Q: What does r2SCAN+rVV10//rev-vdW-DF2 give for solid Si3O3Cl6 (SMILES Cl[Si]1(Cl)O[Si](Cl)(Cl)O[Si](Cl)(Cl)O1) (P-1 phase, molecular solid, 2 formula units in each primitive cell) (remark: the same calculation in rev-vdW-DF2 missed its lab check on differences between like compounds)?
A: The static sublimation energy (no vibrations) is 82.6 kJ/mol and the sublimation enthalpy at 298 K is 77.9 kJ/mol.

Q: What does r2SCAN-D4//rev-vdW-DF2 give for solid-state Y(C5H5)3 (molecules joined by long bonds, space group P21/c, 8 formula units per primitive cell, hypothetical packing copied from the Ho analogue) (remark: the same calculation in rev-vdW-DF2 missed its lab check on differences between like compounds)?
A: The static sublimation energy (no vibrations) is 116.1 kJ/mol, the sublimation enthalpy at 298 K (estimated as the static energy minus 2RT) is 111.1 kJ/mol and the D4 dispersion part of the static sublimation energy is 64.7 kJ/mol.

Task: estimate the PBE0-D4//rev-vdW-DF2 result for solid Si5H8Cl4 (SMILES Cl[SiH2][Si]([SiH2]Cl)([SiH2]Cl)[SiH2]Cl) (1 formula unit per primitive cell of the I-4 molecular crystal) (remark: the same calculation in rev-vdW-DF2 missed its lab check on differences between like compounds).
Answer: static sublimation energy (no vibrations) 113.3 kJ/mol, sublimation enthalpy at 298 K 107.0 kJ/mol and D4 dispersion part of the static sublimation energy 124.6 kJ/mol

Q: What does r2SCAN-D4//rev-vdW-DF2 give for the sublimation Y2(C5H4Me)4(OiPr)2(s) → Y2(C5H4Me)4(OiPr)2(g) (P21/c phase, molecular solid, 2 formula units in each primitive cell) (remark: the same calculation in rev-vdW-DF2 missed its lab check on differences between like compounds)?
A: The static sublimation energy (no vibrations) is 152.9 kJ/mol, the sublimation enthalpy at 298 K (estimated as the static energy minus 2RT) is 148.0 kJ/mol and the D4 dispersion part of the static sublimation energy is 95.7 kJ/mol.

Q: What does r2SCAN+rVV10//rev-vdW-DF2 give for solid Co2Sn2(Me)6(C2)(CO)6 (C2 has SMILES [C-]#[C-]) (molecular crystal, space group P-1, 2 formula units per primitive cell) (remark: the same calculation in rev-vdW-DF2 missed its lab check on differences between like compounds)?
A: The static sublimation energy (no vibrations) is 136.0 kJ/mol and the sublimation enthalpy at 298 K (estimated as the static energy minus 2RT) is 131.0 kJ/mol.

Task: estimate the rev-vdW-DF2 result for solid Ti(C17H29)(C7H7) (C17H29 has SMILES CC(C)c1c[c-](C(C)C)c(C(C)C)c1C(C)C, C7H7 has SMILES C1=CC=C[CH-]C=C1) (hypothetical P21/c molecular crystal with 4 formula units in the primitive cell, packing taken from the Zr analog) (remark: this method missed its lab check on differences between like compounds; this functional's sublimation energies depend on the pseudopotentials).
Answer: static sublimation energy (no vibrations) 135.6 kJ/mol, sublimation enthalpy at 298 K (estimated as the static energy minus 2RT) 130.6 kJ/mol, energy to separate the crystal into unrelaxed molecules 140.4 kJ/mol and energy change of a free molecule on relaxing from its shape in the crystal -4.9 kJ/mol

Q: What does r2SCAN+rVV10//rev-vdW-DF2 give for solid Ni(C6H14PSe2)2 (C6H14PSe2 has SMILES CC(C)P(=[Se])([Se-])C(C)C) (molecular crystal, space group P21/c, 2 formula units per primitive cell) (remark: the same calculation in rev-vdW-DF2 missed its lab check on differences between like compounds)?
A: The static sublimation energy (no vibrations) is 169.3 kJ/mol and the sublimation enthalpy at 298 K is 166.4 kJ/mol.

Q: What does rev-vdW-DF2 give for solid Zr(hmds)(C5H5)Cl2 (molecular crystal, space group P-1, 2 formula units per primitive cell, hypothetical packing copied from the Ti analogue) (remark: this method missed its lab check on differences between like compounds; this functional's sublimation energies depend on the pseudopotentials)?
A: The static sublimation energy (no vibrations) is 122.6 kJ/mol, the sublimation enthalpy at 298 K (estimated as the static energy minus 2RT) is 117.6 kJ/mol, the energy to separate the crystal into unrelaxed molecules is 127.2 kJ/mol and the energy change of a free molecule on relaxing from its shape in the crystal is -4.7 kJ/mol.

Q: What does rev-vdW-DF2 give for solid C2H8Br2Si2 (SMILES Br[SiH2]CC[SiH2]Br) (molecular crystal, orthorhombic, Pbca, Z = 4) (remark: this method missed its lab check on differences between like compounds; this functional's sublimation energies depend on the pseudopotentials)?
A: The static sublimation energy (no vibrations) is 85.8 kJ/mol, the sublimation enthalpy at 298 K is 81.1 kJ/mol, the energy to separate the crystal into unrelaxed molecules is 89.0 kJ/mol and the energy change of a free molecule on relaxing from its shape in the crystal is -3.2 kJ/mol.

Task: estimate the PBE0-D4//rev-vdW-DF2 result for solid Ga(C3H9As)I3 (C3H9As has SMILES C[As](C)C) (molecular crystal, space group P-1) (remark: the same calculation in rev-vdW-DF2 missed its lab check on differences between like compounds).
Answer: static sublimation energy (no vibrations) 125.2 kJ/mol, sublimation enthalpy at 298 K 120.8 kJ/mol and D4 dispersion part of the static sublimation energy 114.3 kJ/mol

Task: estimate the r2SCAN-D4//rev-vdW-DF2 result for the formation of AlI3(g) from 1/2 Al2I6(s) (P21/c phase, molecular solid, 2 formula units in each primitive cell) (remark: the same calculation in rev-vdW-DF2 missed its lab check on differences between like compounds).
Answer: static sublimation energy (no vibrations) 98.7 kJ/mol and sublimation enthalpy at 298 K 93.9 kJ/mol

Q: What does r2SCAN+rVV10//rev-vdW-DF2 give for the transfer of 2 CdI2 units from the solid to the gas phase as Cd2I4 (layered structure, space group P-3m1, 1 formula unit per primitive cell) (remark: the same calculation in rev-vdW-DF2 missed its lab check on differences between like compounds)?
A: The static sublimation energy (no vibrations) is 218.6 kJ/mol and the sublimation enthalpy at 298 K is 213.9 kJ/mol.

Q: What does PBE0-D4//rev-vdW-DF2 give for solid Mo(C5H5)(CF3)(CO)3 (CF3 has SMILES F[C-](F)F) (molecular crystal, space group P1, 1 formula unit per primitive cell) (remark: the same calculation in rev-vdW-DF2 missed its lab check on differences between like compounds)?
A: The static sublimation energy (no vibrations) is 87.3 kJ/mol, the sublimation enthalpy at 298 K is 82.4 kJ/mol and the D4 dispersion part of the static sublimation energy is 79.5 kJ/mol.

Task: estimate the rev-vdW-DF2 result for solid Sc(C8H17N2)3 (C8H17N2 has SMILES CC[N-]C(C)=NC(C)(C)C) (hypothetical P21/c molecular crystal with 4 formula units in the primitive cell, packing taken from the Gd analog) (remark: this method missed its lab check on differences between like compounds; this functional's sublimation energies depend on the pseudopotentials).
Answer: static sublimation energy (no vibrations) 140.2 kJ/mol, sublimation enthalpy at 298 K (estimated as the static energy minus 2RT) 135.3 kJ/mol, energy to separate the crystal into unrelaxed molecules 157.3 kJ/mol and energy change of a free molecule on relaxing from its shape in the crystal -17.1 kJ/mol

Q: What does rev-vdW-DF2 give for solid Ti(C5Me5)(C6H13N2)(Me)2 (C6H13N2 has SMILES CCN=C(C)[N-]CC) (molecular crystal, space group P212121, 4 formula units per primitive cell, hypothetical packing copied from the Hf analogue) (remark: this method missed its lab check on differences between like compounds; this functional's sublimation energies depend on the pseudopotentials)?
A: The static sublimation energy (no vibrations) is 118.3 kJ/mol, the sublimation enthalpy at 298 K (estimated as the static energy minus 2RT) is 113.3 kJ/mol, the energy to separate the crystal into unrelaxed molecules is 124.1 kJ/mol and the energy change of a free molecule on relaxing from its shape in the crystal is -5.9 kJ/mol.

Q: What does rev-vdW-DF2 give for solid Ru(C16H36Si4)(CO)3 (C16H36Si4 has SMILES C[Si](C)(C)C1=C([Si](C)(C)C)C([Si](C)(C)C)=C1[Si](C)(C)C) (P21/c phase, molecular solid, 4 formula units in each primitive cell) (remark: this method missed its lab check on differences between like compounds; this functional's sublimation energies depend on the pseudopotentials)?
A: The static sublimation energy (no vibrations) is 131.4 kJ/mol, the sublimation enthalpy at 298 K (estimated as the static energy minus 2RT) is 126.4 kJ/mol, the energy to separate the crystal into unrelaxed molecules is 137.4 kJ/mol and the energy change of a free molecule on relaxing from its shape in the crystal is -6.0 kJ/mol.